According to MACE-MPA-0 (machine-learned potential), LuSc5Ta2O14 (C2) has a bulk modulus of 148 GPa. At the r2SCAN level, monoclinic ordered Ta0.5Nb0.5As0.5P0.5(010) (Pc) (t_film = 14.5 Å) shows a γ_surf of 2.0 J/m². At the PBE level, tetragonal ordered CdTe0.5Se0.5 (P-4m2) shows a Debye temperature from elastic constants of 166.3 K. According to PBEsol, rhombohedral LiNbS3 (R-3) has a hole conductivity effective mass (directional harmonic mean) of 0.788 m0, a G_VRH of 24.17 GPa, an E_VRH of 60.94 GPa, an elastic modulus C11 of 88.07 GPa and an elastic modulus C12 of 28.45 GPa. At the PET-OMat-S (machine-learned potential) level, a neutral Zr interstitial in ZrCl3 (P63/mcm) (24-atom cell, Zr-rich) (remark: doubtful: it includes the strain energy of another functional's geometry) shows a ΔE_f of 1.5 eV. According to PBEsol, the point defect Sb_Si in trigonal ordered Sn0.375Si0.125Ge0.5 (P3m1) (sublattice concentration 1/4) has a substitution energy E_sub of 0.0 eV. According to PBE, orthorhombic ZrRuO4 (Cmmm) has a largest single-site spin moment (m_max) of 0.971 μB. According to PBE, a thin (110)-oriented layer of CoFe (around 12 angstroms thick, outermost iron swapped out for manganese) has a calculated electronic band gap of 0.0 eV.